Simulation summary

* non-crystalline In2O3, In atom (bonded to 5 O; 3.22 Å from the defect) at an O vacancy holding one H (charge +1; as H on metal; the missing O was bonded to 3 In; nearest metals In at 2.0 Å, In at 2.2 Å, In at 2.5 Å, In at 3.2 Å and In at 3.7 Å): r²SCAN (remark: such values missed their lab check, which had only other elements; a learned potential made the glass) ¹¹⁵In NMR quadrupolar coupling parameter C_Q 292 MHz, electric-field-gradient (EFG) asymmetry η 0.42
* unsupported (001) nanosheet comprising 2 cationic layers of m-HfO2 (P21/c), in-plane lattice relaxed, with areas as cut, bare: r2SCAN+rVV10 (remark: not checked against measurements; the film left that phase as it relaxed, and what it became depends on the search) lower principal in-plane strain from the bulk's lattice (positive if tensile) -10.58 %, higher principal in-plane strain from the bulk's lattice (positive if tensile) 7.72 %, energy gained by relaxing the in-plane lattice 917.2 meV per cation